First-principles data

ωB97M-V/SMD//B3LYP-D4 with no outer waters and a literature proton hydration energy predicts that [TiCl₃(OH)(H₂O)₂](aq) + e⁻ ⇌ [TiCl₃(OH)(H₂O)₂]⁻(aq) (remark: this method missed its lab check; the method's mean absolute error on like measurements is 0.49 V) has a standard reduction potential E° versus the standard hydrogen electrode of 0.39 V.

ωB97M-V/SMD//B3LYP-D4 with no outer waters and a literature proton hydration energy gives the 2+/1+ couple of [Ce(SO₄)(H₂O)₇] in water (ligand, in any protonation state: sulfate) (remark: this method missed its lab check; the method's mean absolute error on like measurements is 0.49 V) a standard reduction potential E° versus the standard hydrogen electrode of 2.30 V.